Simulation summary

compound; symmetry; system; method; remark; result; experiment
monoclinic In4HfMg3; C2/m; Zn on the In site (ZnIn), 1 out of 16; HSE06 hybrid DFT; -; substitution energy 0.03 eV; -
orthorhombic ordered LaSe0.5S0.5Te2; Amm2; atomically thin sheet, 1-layer-thick film; r2SCAN meta-GGA; doubtful: the differences between the cells may be largely numerical noise or rounding; electron work function 4.97 eV; -
Sn2Zn2LaMg2; -; slab model of the (11-20) surface, thickness: approx. 9 Å, indexing: ordered cell, substitution: Cd for outermost Mg; HSE06 hybrid DFT; doubtful: the cells may differ in a second way, such as a distortion that only some of them made, so their differences needn't come from the stated change; DOS near E_F (about ±0.2 eV) 0.267 states/eV per atom; -
Y4Co4Ga; C2/m; (010) surface, 6.0 Å film; HISS; -; "DOS near E_F (about ±0.2 eV) 0.429 states/eV per atom; DOS spin polarization near E_F -5.94 %; largest atomic spin magnetic moment 1.866 μ_B"; -
monoclinic ZnIrZr2; P21/m; -; OFR2; -; DOS near E_F (about ±0.2 eV) 0.502 states/eV per atom; -
rhombohedral NiPdCo2Te6; R3; neutral Co monovacancy (VCo) (next to 1 Pd and 6 Te), 30-atom supercell; PBEsol+DMFT; -; "long-time d-shell moment in the paramagnet (maximum over sites) 0.252 μ_B; instantaneous d-shell moment (maximum over sites) 1.379 μ_B"; -
WZrPdSe6; -; Sb on the Se site (SbSe) (site 4 of 6) in a sheet, 1 out of 18; DFT-LDA; -; DOS near E_F (about ±0.4 eV) 0.291 states/eV per atom; -
galena (PbS); -; I on the S site (IS), 1 out of 16; WC; -; "computed largest eigenvalue gap in the neighborhood of the Fermi level 0.235 eV; computed E_gap (HOMO-LUMO) 0.000 eV"; undoped PbS (galena, Fm-3m): band gap 0.4 eV
BaGa2Ge2; P-3m1; -; BLYP; -; DOS near E_F (about ±0.2 eV) 0.227 states/eV per atom; -
tetragonal Nb5Ta4Ti; P4/mmm; (110) surface plane, film 9.3 angstroms in thickness; rev-vdW-DF2; -; electron work function 4.90 eV; -
fluorite-type CoSi2; Fm-3m; Ir substituting for Si, 1 in 32; DFT-LDA; doubtful; substitution energy 1.15 eV; -
LuNbO4; C2/m; (001) surface, 13.5 Å film; DFT (PBEsol); -; VBM depth below vacuum 7.41 eV; -